Simulation summary

Q: What does r2SCAN + transition-state theory with a kT/h prefactor give for regular Hf-O bond near the a-HfO2/a-In2O3 interface (2.0 Å into the amorphous HfO2 from interface 1, total charge 0, reaction: among the atoms of Hf-O + HF, a step that breaks In-O, In-O, In-O, In-O, In-O, Hf-O, Hf-O, Hf-F, Hf-O, Hf-O and Hf-F and forms In-O, In-O, In-O, In-O, Hf-O, Hf-O, Hf-F, Hf-F, Hf-O and Hf-O) (remark: one path at one site in one model; a more direct path may be much lower; may include a change elsewhere in the stack; not checked against measurements)?
A: The log10 of the forward rate per second (at 125 °C) is -5.1, the log10 of the forward rate per second (at 400 °C) is 2.5, the log10 of the reverse rate per second (at 125 °C) is 2.3 and the log10 of the reverse rate per second (at 400 °C) is 6.9.

Task: estimate the RPBE + transition-state theory with a kT/h prefactor result for silicon dangling bond with two Si neighbors and one O neighbor, near the interface of a HfO2/SiO2 bilayer on Si(001) (0.5 Å into the Si from interface 4, the lower (001) face of Si against SiO2, total charge 0, reaction: Si-F → bare Si + F in a nearby bond) (remark: one path at one site in one model; the bonds that change differ from those named; not checked against measurements).
Answer: log10 of the forward rate per second (at 125 °C) -19.2, log10 of the forward rate per second (at 400 °C) -5.9, log10 of the reverse rate per second (at 125 °C) 6.8 and log10 of the reverse rate per second (at 400 °C) 9.6

Task: estimate the LC-ωPBE + transition-state theory with a kT/h prefactor result for a C dangling bond (backed by three C, a C on a Si site of the top layer) near the interface of SiO2 on the polar faces of 4H-SiC (model 4) (0.9 Å into the 4H-SiC from interface 1, the Si face, (0001), of 4H-SiC against SiO2, total charge 0, reaction: among the atoms of C• + NH3, a step that breaks Si-N and forms C-N) (remark: one path at one site in one model; a more direct path may be much lower; not checked against measurements).
Answer: log10 of the forward rate per second (at 125 °C) -2.1 and log10 of the forward rate per second (at 400 °C) 4.2